Simulation summary

Formula & System & Method & Remark & E(solute at its as-cleaved free-surface site) − E(solute on a substitutional site in bulk Ir) [eV] \\
\hline
Zn at the Σ7 (321)[-111] symmetric tilt grain boundary in fcc Ir & one solute atom per 0.83 nm² & r2SCAN meta-GGA & not checked against measurements & -0.78 \\